## α-cristobalite SiO2(101) with 4.9 Q3 silanols (single Si-OH) per nm², reaction O-Sb(OEt)2* + H2S → O-Sb(OEt)(SH)* + EtOH (co-reactant's ligand exchange; following O-H* + Sb(OEt)3 → O-Sb(OEt)2* + EtOH; the grafted Sb is bonded to one O of the surface), 1.63 nm² simulation cell
transition-state theory on ωB97M-V//r2SCAN+rVV10 with a CCSD(T) cluster correction results
remark: r2SCAN+rVV10 missed its lab check on barriers
lg(k/s⁻¹), adsorbed state → TS, at 300 °C: 6.5
lg(k/s⁻¹), adsorbed state → TS, at 400 °C: 7.2